Calculated properties

Task: estimate the r²SCAN result for Sn5P6O24 (space group R-3).
Answer: splitting of the top two valence bands 0.38 eV

Q: What does r²SCAN give for Ga2Ir2NiCoTi2 (space group P-4m2)?
A: The ⟨V_Bader⟩(Ti) is 8.9 Å^3, the ⟨V_Bader⟩(Co) is 12.5 Å^3, the ⟨V_Bader⟩(Ni) is 12.7 Å^3, the ⟨V_Bader⟩(Ir) is 20.9 Å^3 and the ⟨V_Bader⟩(Ga) is 11.8 Å^3.

Task: estimate the r²SCAN result for FrNaH2 (space group P4/nmm).
Answer: ab-plane hole mass 1.0 m₀

Task: estimate the r²SCAN result for AlTiSc4 (space group Cmmm).
Answer: net magnetization 0.0 Bohr magnetons per atom